crystal & space group & system & theory & result \\
\hline
Ni3N & P6322 & -0.5% uniaxial strain along [1-100] & DFT (r2SCAN) & N(E) within ~0.2 eV of E_F 0.567 states/eV per atom; strain energy 0.147 meV/atom; stress along the uniaxial loading direction (positive for tension) -1.000 GPa \\
Ti3Pd2PtGe2Si & Amm2 & - & DFT (r2SCAN) & maximum distance from Pd to its first-shell neighbors 2.488 Å \\